Simulation summary

[G₀W₀@r2SCAN] Ta2Zn3O8 [No. 15]: computed minimum direct gap minus fundamental gap from G0W0, excluding exciton binding = 0.05 eV
[PBEsol, with HSE06's band energies] HfS2 [No. 164], carriers: holes (remark: not converged): hole mobility along the highest-mobility axis (full matrix elements) = 38 cm²/Vs, hole mobility perpendicular to the c axis in a tetragonal, trigonal or hexagonal crystal = 38 cm²/Vs
[r2SCAN with the coupling to phonons] In3Pd2Mg [No. 63]: electronic heat capacity coefficient calculated with r2SCAN, after any correction for spin-orbit interaction = 3.50 mJ/(mol K²)
[r2SCAN+rVV10] Sc3SbO [No. 221]: shear elastic modulus = 12 GPa, Young's modulus (Y) = 35 GPa
[DFT (r2SCAN)] DyMgAl [P-62m], (30-31) surface: surface energy σ = 1.31 J m⁻²
[a thermal average over PBEsol's bands (fitted to HSE06's, with spin-orbit coupling)] zincblende MgSe: HSE06 hole conductivity mass m*_cond = 1.378 mₑ
[hybrid DFT (HSE06)] Sc7Au2Te2 [Imm2]: atomic volume = 23.1 Å³/atom
[DFT (r2SCAN)] chalcopyrite AlCuSe2 [No. 122]: lattice thermal conductivity along the a axis at room temperature from the Boltzmann transport equation with r2SCAN = 5.56 W/(m K), component of the lattice thermal conductivity tensor along b at room temperature (DFT-r2SCAN, BTE) = 5.56 W/(m K), lattice thermal conductivity along [001] at room temperature obtained by solving the BTE with r2SCAN force constants = 6.04 W/(m K), phonon mean free path at which the normalized cumulative κL reaches 0.5 (BTE with r2SCAN, T = 300 K) = 144.3 nm, r2SCAN-BTE orientationally averaged lattice thermal conductivity at room temperature in the isotopically pure limit = 5.77 W/(m K), 4ph scattering rate Γ_4ph normalised by the total rate for heat-carrying modes at room temperature (BTE with r2SCAN force constants) = 14.6 %
[r2SCAN+U] W3Ni2MgO12 [No. 13]: heat of formation = -2.16 eV per atom
[hybrid DFT (HSE06)] BeZnTe2 [No. 122]: computed smallest valence-to-conduction band separation at the same k-point = 2.87 eV
[hybrid DFT (HSE06)] BaGe4O9 [No. 150]: computed energy band gap = 5.20 eV
[r2SCAN+rVV10] BaTeS3(010) slab [No. 62]: surface energy σ = 0.40 J m⁻²